compound, symmetry, system, method, remark, calculated band gap E_g [eV], expt.
BGa3In2P6, No. 25, -, r2SCAN, -, 0.63, -
HfZrO4, P-421m, on the lattice of HfTiO4, DD-RSH-CAM, -, 6.90, -
Sr2P2O7, C2/m, -, DD-RSH-CAM, -, 9.47, -
NiPtRu2, No. 65, -, AM05, -, 0.00, -
Pd3Ti4V, No. 123, -, HSE06, -, 0.00, -
Ba2O5RbTa, No. 71, "under biaxial strain of +1.6% in the (010) plane, other dimensions fixed", r2SCANh, -, 4.41, -
La4Cu3Ge, Pmm2, +0.8% biaxial strain in the (001) plane, MS-B86bl, -, 0.00, -
WMoSiN, Pmm2, -, optB88-vdW, -, 0.00, -
Cu2GaS3, No. 8, -, PBEsol, -, 0.00, -
Bi2Mg2Sr, No. 164, -, BEEF-vdW, -, 0.42, -
Be2Cd2S3Se, No. 38, -, DD-PBE0, -, 2.76, -
AlPt2Sr2, No. 71, -, PBEsol, -, 0.00, -
HI2La, No. 160, -, r2SCAN+D3(BJ), -, 3.37, -
Bi4Ga4HgTe, No. 160, at the lattice parameters of HgGa4Sb4Te, HISS, -, 0.00, -
AlInLi2S3Se, No. 1, -, r2SCAN+D4, -, 3.22, -
tin tetrafluoride, No. 217, -, HSE06+D3, doubtful: two programs disagree under rVV10, 5.07, -
GeSc2Se, No. 166, -, HISS, -, 0.00, -
CsSnS3, P-1, -, DD-RSH-CAM, -, 3.63, band gap = 2.44 eV (triclinic)
thortveitite-type scandium disilicate, -, +2.4% (001) biaxial strain, DD-r2SCANH, -, 7.86, -
Br6CsPb2Rb, No. 31, -, r2SCAN, -, 3.25, -
CdHg4Se8Zn3, No. 160, -, LDA, -, 0.00, -
O6ScY3, No. 148, -2% strain applied along the [11-20] axis, HSE06, -, 6.18, -
BiSSbSeTe, No. 8, -1% (100) biaxial strain, HSE06+D3(BJ), -, 0.63, -
PtSb2Sr, No. 65, -, HISS, -, 0.00, -